Calculated properties

cubic Co2Si3Ge (Pn-3m, No. 224) by LAK (remark: doubtful: it includes the strain energy of another functional's geometry) -> mixing enthalpy with respect to Fm-3m CoSi2 and Fm-3m CoGe2 39.27 meV per atom